DFT results

formula; space group; method; remark; highest optical phonon frequency at Γ [cm⁻¹]; measured
clausthalite (lead(II) selenide); -; PBEsol; without LO-TO splitting; 54; zone-centre TO phonon 44 cm⁻¹ (NaCl type, 77 K)
ScSbO4; Cmmm; PET-OMAD-S (machine-learned potential); without LO-TO splitting; 735; -